* an O vacancy with 2 N in place of 2 O beside it near the interface of amorphous SiO2 on amorphous InGaZnO4 (model 2), 0.4 Å into the amorphous SiO2 from interface 1: HSE (remark: one site in one model) net spin moment (charge state -1) 1 μB, largest Hirshfeld spin of one atom, on In (charge state -1) 0.30 μB